When (CH3)2NNH2(ads) on Ru(0001) at a preadsorbed 1,5-COD coverage of 1.3 nm⁻² (1.59 nm² cell, cod: 1,5-cyclooctadiene) is calculated with optB88-vdW//rev-vdW-DF2 (remark: the same calculation in rev-vdW-DF2 missed its lab check on clean surfaces; the clean surface's cell may differ in width), the change in adsorption energy from the clean surface (positive if weaker) is 0.34 eV. We ran r²SCAN+rVV10//rev-vdW-DF2 on MoO2F2 on B-precovered Mo(110) (23.2 B/nm²) (slab cell with a surface area of 1.12 nm²) (remark: the same calculation in rev-vdW-DF2 missed its lab check on clean surfaces; it may split as it lands) and found that its change in adsorption energy from the clean surface (positive if weaker) is 2.56 eV. We ran optB88-vdW//rev-vdW-DF2 on O2 on the Rh(111) surface at a hexafluoroacetylacetonate precoverage of 1.3 nm⁻² (1.57 nm² cell, hfac: hexafluoroacetylacetonate) (remark: the same calculation in rev-vdW-DF2 missed its lab check on clean surfaces; an adsorbed state may be short-lived; the clean surface's cell may differ in width) and found that its change in adsorption energy from the clean surface (positive if weaker) is -0.03 eV.